[B2GP-PLYP-D3(BJ)//ωB97X-D3(BJ)] the gas-phase dissociative ionization e⁻ + GeMe3(OCH2CF3) → GeMe2(OCH2CF3)⁺ + CH3 + 2 e⁻ (remark: not checked against measurements): thermochemical threshold Eth(0 K) = 9.81 eV
[CCSD(T)//ωB97X-D3(BJ)] gas-phase ion-pair dissociation e⁻ + PCl2(SH) → PCl(SH)⁺ + Cl⁻ + e⁻ (remark: not checked against measurements): thermochemical threshold Eth(0 K) = 7.59 eV
[CCSD(T)//ωB97X-D3(BJ)] gas-phase CH3⁺ formation via e⁻ + C2H5F → CH2F + CH3⁺ + 2e⁻, parent molecule: fluoroethane: thermochemical threshold Eth(0 K) = 13.72 eV
[CCSD(T)//ωB97X-D3(BJ)] gas-phase dissociative electron attachment e⁻ + BMe2(NHMe) → BMe2 + NHMe⁻ (remark: not checked against measurements): thermochemical threshold Eth(0 K) = 5.17 eV
[PBE0-D3(BJ)//ωB97X-D3(BJ)] gas-phase ion-pair formation e⁻ + c-C4F7 → C4F6⁺ (SMILES FC1(F)[C]C(F)(F)C1(F)F) (rearranged) + F⁻ + e⁻, parent molecule: heptafluorocyclobutyl radical (remark: not checked against measurements): thermochemical threshold Eth(0 K) = 8.82 eV
[B2GP-PLYP-D3(BJ)//ωB97X-D3(BJ)] dissociative ionization of gaseous Ge(SH)2 to Ge(SH)⁺ + SH + 2e⁻ by electron impact (remark: not checked against measurements): thermochemical threshold Eth(0 K) = 10.56 eV
[r2SCAN-D4//ωB97X-D3(BJ)] CoH⁻ formation through loss of neutral CO in DEA to gaseous CoH(CO) (remark: not checked against measurements; a ground state's spin is unsure): thermochemical threshold Eth(0 K) = 1.19 eV
[ωB97M-V//ωB97X-D3(BJ)] dissociative ionization of gas-phase NbO(OH)2 by electron impact to give Nb(OH)2⁺ + O + 2e⁻ (remark: not checked against measurements; unsure, as CCSD(T) disagrees): thermochemical threshold Eth(0 K) = 14.11 eV